Calculated properties

BaLu2Se4 (Fd-3m)
functional: r2SCAN
m_e*: 0.51 m_e

trigonal CrPbInF6 (P3, no. 143)
functional: r2SCAN+rVV10
m_e*: 1.06 m_e

CaMgH2N2 (Pnnm)
functional: r2SCAN
m_e*: 0.30 m_e

hexagonal SrBa7O8 (P-6m2, no. 187)
functional: r2SCAN
m_e*: 0.59 m_e